formula & space group & case & functional & remark & result \\
\hline
dissociation of adsorbed AlBr into adsorbed Al and Br on W(110) & - & - & harmonic transition-state theory on RPBE//rev-vdW-DF2 & an earlier saddle may be higher & log10(k$_f$/s⁻¹) at 200 °C 5.4; log10(k$_f$/s⁻¹) at 300 °C 6.6; log10(k$_f$/s⁻¹) at 400 °C 7.4; log10 of the site-normalized backward rate constant in s⁻¹ at unit coverages, 300 °C 7.6; log10 of the reaction probability per incident gas molecule at 300 °C 0.0 \\
hydroxylated wurtzite ZnO(0001) surface with a bridging OH density of 5.6 nm⁻² & - & reaction O-H* + SiMe3(NMe2) → O-SiMe3* + HNMe2 (first ligand exchange), lateral cell area of 1.08 nm² & r2SCAN+rVV10 & not checked against measurements; the polar slab has an unscreened field & ΔE$_{rxn}$ from the separated reactants to the separated products -1.03 eV; pre-desorption reaction energy, from separated reactants to adsorbed products -1.46 eV; energy of desorption of the gaseous product 0.43 eV \\
PtAl & P213 & free-standing 2.19 nm thick (100) film, 18 atomic layers, both faces Al/Pt-terminated and cut 0.92 Å above the next Al/Pt layer, 300 K, current along the less conductive in-plane <100> axis & PBEsol + non-self-consistent spin-orbit coupling on rescaled r2SCAN geometries & not checked against measurements & width-normalized ballistic conductance 5.05 G₀/nm; Sharvin conductance per unit cross section G$_{Sh}$/A 0.179 ×10¹⁵ S/m²; ratio of ballistic conductance per cross-sectional area to that of the bulk 0.903; σ/σ$_{bulk}$ in the constant relaxation time approximation with τ = τ$_{bulk}$ 0.951 \\
bare Mo(110) & - & reaction C6H9* + H2O → hexyne + OH* at a full inhibitor layer of 3-hexyne (bound by hexyne → C6H9* + ½ H2; 3.3 per nm²), 1.54 nm² cell & r2SCAN+rVV10 & - & Bader charge on the reacting O atom in the transition state -1.20 e; Bader charge on the reacting H atom in the transition state 0.44 e \\
amorphous In-Ga-Zn oxide (In:Ga:Zn = 2:1:2) & - & O atom (neighbours Ga at 1.97 Å (which has 5 O), Ga at 2.07 Å (4 O), Zn at 2.14 Å (4 O), In at 2.14 Å (4 O); 2.35 Å from the defect) with the most spin in its sphere at an O vacancy (charge +1; the missing O was bonded to 1 In, 1 Ga and 1 Zn; nearest metals Ga at 1.7 Å, Zn at 1.9 Å, In at 2.1 Å, Zn at 3.3 Å and In at 3.4 Å) & LAK on r2SCAN geometries & a learned potential made the glass; this form is never the stable one in HSE06 & s-orbital spin population in the atom's PAW sphere 0.011 electrons; n$_p$↑ − n$_p$↓ within the atomic PAW sphere 0.083 electrons \\
α-cristobalite SiO$_2$(101) surface with 4.9 single silanol groups per nm² & - & N atom (in C6H19GaN3; bonded to H, 2 C and Ga; donating an H bond to O) of reacted Ga(NMe2)3 (turned into C6H19GaN3 (with H from the slab, on O)), surface coverage 0.61 nm⁻² & PBEsol ΔSCF on r2SCAN+rVV10 geometries & its lab check passed, but had no case like this; other products may be lower & E$_B$(N 1s) (adsorbate-free surface E$_{vac}$ = 0, calibrated to one experimental line) 406.41 eV \\
amorphous HfO$_2$ film surface with an areal OH density of 6.7/nm² & - & reaction Hf(NMe2)4 → HfC8H24N4(H)* (in which the surface's O-H bond parts, with what it took from the surface in brackets; Hf(NMe2)4 = tetrakis(dimethylamido)hafnium) at a full inhibitor layer of benzenethiol (bound by PhSH + OH* → C6H5S* + H2O; 4.2 per nm²), less one molecule per cell,, slab cell with a surface area of 1.19 nm² & ωB97M-V//r2SCAN+rVV10 & not checked against measurements; an unconfirmed saddle; one patch of a glass that a learned potential made & E$_{TS}$ relative to the separated reactants -1.01 eV; activation energy from the adsorbed state 0.06 eV; TS energy on the inhibited surface relative to that on the uninhibited surface, each at its best site 1.64 eV \\
H/Si(001)-(2×1) with rebonded SB-type steps & - & reaction BH3(g) + H* → BH2* + H2(g) (exchange with a surface group; the two bonds swap partners) at a surface Si atom that is rebonded to a step, lateral cell area of 4.73 nm² & r2SCAN+rVV10 & not checked against measurements; a higher saddle may lie on the way; the saddle covers only a later part of the step & activation barrier relative to the adsorbed state 0.69 eV; E$_{TS}$ relative to separated reactants -0.15 eV \\